According to LDA, C₁₀H₄Cl₂N₄Se₄ (P2₁/c, no. 14) (lattice fixed to that of C₁₀H₄Cl₂N₄S₄) has a hole effective mass mh* harmonically averaged over directions of 1.951 m₀.

According to r2SCAN, Ga₃AlP₂SbAs (P1, no. 1) (P = 4 GPa) has a hole effective mass mh* harmonically averaged over directions of 0.216 m₀.

At the PBEsol+SOC level, sodium scandium chloride (Na₃ScCl₆) (R3, no. 146) (lattice fixed to that of Na₃LuCl₆) (remark: doubtful) shows a hole effective mass mh* harmonically averaged over directions of 5.288 m₀.

According to rev-vdW-DF2, AsGaO₃ (P4mm, no. 99) has a hole effective mass mh* harmonically averaged over directions of 1.076 m₀.

At the r2SCAN level, orthorhombic zinc silicon nitride (Pna2₁, no. 33) shows a hole effective mass mh* harmonically averaged over directions of 1.177 m₀.

According to PBEsol, rubidium titanium tungsten nitride (Rb₂TiWN₄) (I4̄, no. 82) ((001) in-plane biaxial strain of +2%) has a hole effective mass mh* harmonically averaged over directions of 0.681 m₀, a strain-induced change in total energy of 3.996 meV atom⁻¹ and an average in-plane normal stress (+ tensile, − compressive) of 1.703 GPa.

According to PBEsol, magnesium cadmium zinc telluride (Mg₃CdZn₂Te₆) (Cm, no. 8) has a hole effective mass mh* harmonically averaged over directions of 0.336 m₀.

According to PBEsol, Sn₃AsO₄F₃ (R3, no. 146) has a hole effective mass mh* harmonically averaged over directions of 2.250 m₀.